Computed values

formula	space group	case	method	remark	shortest interatomic distance d(C–C) at the highest stress for pairs that were neighbours before straining [Å]	largest separation of initially neighboring carbon atoms at the highest stress reached [Å]
C	Fd-3m	[100] tensile test at a constant confining pressure of 4 GPa, other stresses relaxed, stress and strain measured from the hydrostatically compressed state	r2SCAN	past the first instability in r2SCAN	1.77	1.77